Computed values

compound & space group & method & result & experiment \\
\hline
Li2RhP & P6_3/mmc, No. 194 & DFT-r2SCAN & mass density 4.44 g/cm3; energy relative to the most stable decomposition products 108 meV atom⁻¹; cohesive energy of the solid 3.66 eV atom⁻¹; electronic density of states at the Fermi level N(E_F) 0.52 per eV per atom & - \\
LaPd2Al3 & P6/mmm & DFT-r2SCAN & mass density 6.44 g/cm3; energy relative to the most stable decomposition products -41 meV atom⁻¹; cohesive energy of the solid 4.70 eV atom⁻¹; electronic density of states at the Fermi level N(E_F) 0.42 per eV per atom & - \\
PdCl2 & P4/mmm, No. 123 & DFT-PBE & mass density 2.91 g/cm3; energy relative to the most stable decomposition products 85 meV atom⁻¹; cohesive energy of the solid 2.65 eV atom⁻¹ & PdCl2 (phase not stated): density = 4 g/cm³ (291 K), cohesive energy = 2.83 eV per atom (heats of formation) \\
alpha-Cu3V2O8 & P-1 & DFT-r2SCAN & mass density 4.50 g/cm3 & density = 4.5 g/cm³ (mcbirneyite, calculated from X-ray cell) \\
KSiBO4 & C2 & DFT-r2SCAN & mass density 2.81 g/cm3; energy relative to the most stable decomposition products 13 meV atom⁻¹; cohesive energy of the solid 6.02 eV atom⁻¹ & - \\
SnBiAsTe & R3m, No. 160 & rev-vdW-DF2 & mass density 7.31 g/cm3; electronic density of states at the Fermi level N(E_F) 0.05 per eV per atom & - \\
Co3S4 & P-3m1 & DFT-r2SCAN & mass density 4.23 g/cm3; energy relative to the most stable decomposition products 115 meV atom⁻¹; cohesive energy of the solid 4.14 eV atom⁻¹; electronic density of states at the Fermi level N(E_F) 0.37 per eV per atom & Co3S4 (linnaeite, Fd-3m): density = 4.8 g/cm³ \\
TiNi4Zn3 & Im-3m, No. 229 & DFT-PBE & mass density 7.99 g/cm3; energy relative to the most stable decomposition products 85 meV atom⁻¹; cohesive energy of the solid 3.70 eV atom⁻¹; electronic density of states at the Fermi level N(E_F) 0.81 per eV per atom & - \\